First-principles data

According to TASK, substitutional Sn on the Ga site plus added F near the a-SiO$_2$/a-InGaZnO$_4$ heterointerface (interface model 2) (2.5 Å into the amorphous InGaZnO4 from interface 1) (remark: one site in one model; a metastable level in HSE06; the glass itself may hold the carrier; includes a wider rearrangement of the stack; its depth differs with its charge; the same calculation in HSE06 missed its lab check) has an E$_t$ − E$_v$ (+2/+1), a-InGaZnO$_4$ of 2.13 eV.
According to TASK, a vacant O site with SH introduced, near the interface of amorphous Al$_2$O$_3$ on amorphous InGaZnO$_4$ (0.6 Å into the amorphous Al2O3 from interface 1) (remark: one site in one model; the glass itself may hold the carrier; the passivant doesn't stay bonded at the defect; includes a wider rearrangement of the stack; the same calculation in HSE06 missed its lab check) has an E$_t$ − E$_v$ (+3/+1), a-InGaZnO$_4$ of 0.79 eV.
At the HISS level, an O vacancy near the interface of amorphous HfO2 on amorphous InGaZnO4 (2.7 Å into the amorphous InGaZnO4 from interface 1, at a site bonded to 1 Ga + 1 In + 1 Zn) (remark: one site in one model; the glass itself may hold the carrier; a lower structure may be missing; the same calculation in HSE06 missed its lab check) shows an E$_t$ − E$_v$ (+2/0), a-InGaZnO$_4$ of 3.39 eV.